Calculations on Cu3Au-type PtCu₃ with rSCAN (remark: doubtful) yield a mean Fermi velocity of 5.709 10⁵ m/s.
Calculations on Hf2InN (space group R-3m) with MS1 (remark: doubtful) yield a mean Fermi velocity of 4.728 10⁵ m/s.